1. orthorhombic C₄Cr₂MoTa in Pmm2, no. 25: WC (remark: doubtful: it includes the strain energy of another functional's geometry) E_f -0.09 eV per atom
2. hexagonal Ga₃Ru₂Ti₃ in P6̄2m, no. 189: MACE-MPA-0 (machine-learned potential) mean atomic volume 15.5 A^3/atom
3. cubic Ba₂IrS₆Zn in Fm3̄m, no. 225: SCAN+rVV10 E_f -1.03 eV per atom
4. tetragonal Cu₂PtSc₂ in I4/mmm, no. 139: PET-MAD-S 1.6 (machine-learned potential) K0 113 GPa
5. Y3PtAg2 in P4/mmm: HSE06 (remark: doubtful: it includes the strain energy of another functional's geometry) E_f -0.69 eV per atom
6. Sc3P2Bi in P63/mmc, -4.5% uniaxial strain along [0001], other dimensions held: r2SCAN avg. NN distance rNN 2.662 Å, distance from scandium to the closest atom in its first coordination shell 2.588 Å, maximum first-shell Sc–neighbour separation r_max 2.657 Å
7. monoclinic Cu₂IrNi₄ in C2/m, no. 12: HSE12s mean atomic volume 11.4 A^3/atom
8. In3Te2S2 in C2/m: MACE-MPA-0 (machine-learned potential) VRH shear modulus G 9.90 GPa, isotropic Young's modulus in the Voigt–Reuss–Hill (VRH) scheme 26.98 GPa, ν (Hill average) 0.363, longitudinal wave velocity of the polycrystalline aggregate 2.938 km/s, polycrystalline transverse sound velocity 1.363 km/s, θD^el 147.8 K